First-principles data

With ωB97M-V/SMD//B3LYP-D4 with no outer waters, we obtain for [Pt(C2H6NO)(H2O)2]⁺(aq) (square planar, singlet, ligand bound by 1 alcohol O and 1 amine N; ligand, in any protonation state: ethanolamine) a Pt IAO atomic charge of 0.82 e, an intrinsic atomic orbital charge on the ethanolamine ligand of -0.21 e, an average intrinsic atomic orbital (IAO) charge per coordinated water molecule of 0.20 e and an intrinsic atomic orbital (IAO) charge of the most positive hydrogen of 0.449 e.